DFT results

1. GaMe3 adsorbed on bare W(110), coverage 0.88 per nm², intact: r2SCAN+rVV10 (remark: at best metastable, as a reacted form is lower in r2SCAN+rVV10) shortest Ga-W bond length between adsorbate and surface 2.73 Å, shortest C-W bond length between adsorbate and surface 2.38 Å, shortest H-W bond length between adsorbate and surface 2.11 Å, largest adsorption-induced change in Ga-C bond length 0.160 Å, largest adsorption-induced change in C-H bond length 0.040 Å